First-principles data

Compound  Space group  System  Method  Remark  Result
Na₆CdCl₈  Fm3̄m, No. 225  sodium-on-cadmium antisite defect  r²SCAN with HSE06 band edges  further charges may be stable  photoluminescence linewidth at room temperature for recombination of a conduction-band electron with the defect in charge state 0 0.75 eV
zincospiroffite (Zn₂Te₃O₈)  -  zinc-on-tellurium antisite defect, Wyckoff position 4e at (0, 0.87, 0.25)  r²SCAN with HSE06 band edges  further charges may be stable  photoluminescence linewidth at room temperature for recombination of a conduction-band electron with the defect in charge state -1 0.64 eV
CaC₂O₄  Pmna, No. 53  substitutional nitrogen on the oxygen site, Wyckoff site 8i, x = 0.18, y = 0.05, z = 0.39  r²SCAN with HSE06 band edges  -  emission linewidth at room temperature for hole capture by the -1 charge state 0.75 eV
CaAl₂O₄  P2₁/m, No. 11  aluminum self-interstitial  r²SCAN with HSE06 band edges  -  photoluminescence linewidth at room temperature for recombination of a conduction-band electron with the defect in charge state +3 0.84 eV
La₂Ti₂O₇  P2₁, No. 4  missing oxygen atom, site 2a: 0.4 0.76 0.06  r²SCAN with HSE06 band edges  further charges may be stable  emission linewidth at room temperature for hole capture by the +1 charge state 0.63 eV
CsLiHgTe₂  I4̄m2, No. 119  tellurium self-interstitial  r²SCAN+rVV10 with HSE06 band edges  -  photoluminescence linewidth at room temperature for recombination of a conduction-band electron with the defect in charge state +1 0.37 eV
P₂Te₂O₉  Cc, No. 9  substitutional nitrogen on the oxygen site, site 4a: 0.48 0.11 0.39  r²SCAN with HSE06 band edges  -  photoluminescence linewidth at room temperature for recombination of a conduction-band electron with the defect in charge state 0 0.75 eV
Zn₂MoO₄(TeO₃)  P2₁, No. 4  substitutional cobalt on the zinc site, site 2a: 0.02 0 0.26  r²SCAN with HSE06 band edges  -  photoluminescence linewidth at room temperature for recombination of a conduction-band electron with the defect in charge state +1 0.56 eV